crystal & space group & functional & remark & E_mix (ref. SrMg₂Sb₂O₈ and SrZn₂Sb₂O₈, both P3̄) [meV atom⁻¹] \\
\hline
trigonal SrMgZnSb₂O₈ & P3, no. 143 & MS2 & doubtful: the cell and its end members may not have kept one structure & 0.524 \\